Simulation summary

MgHg3Se4 (space group P-43m, cubic) by r2SCAN+rVV10 => bulk modulus 52 GPa
Li6Er(BO3)3 (space group P21/c) by r²SCAN => bulk modulus 87 GPa
Ag16Hg7MnSn8Se8S24 (space group Cm, monoclinic) by r2SCAN+rVV10 => bulk modulus 52 GPa
Li6ZnPb (space group R-3m) by r2SCAN+rVV10 => bulk modulus 26 GPa
LiCa26O27 (space group Fm-3m, cubic) by r²SCAN => bulk modulus 114 GPa
Ru3Pt (space group P-6m2) by r²SCAN => bulk modulus 315 GPa
CaLaCrTiO6 (space group Pc, monoclinic) by r²SCAN => bulk modulus 192 GPa
BiIr2O6 (space group P-31m, trigonal) by r²SCAN => bulk modulus 146 GPa
Ni2PtSn4 (space group C2/m, monoclinic) by r2SCAN+rVV10 => bulk modulus 124 GPa
GdBiSe3 (space group Pnma, orthorhombic) by r²SCAN => bulk modulus 37 GPa
Bi2TiO5 (space group Cmc2_1, orthorhombic) by r²SCAN => bulk modulus 39 GPa
NbRh4In3 (space group I4/mmm, tetragonal) by r²SCAN => bulk modulus 183 GPa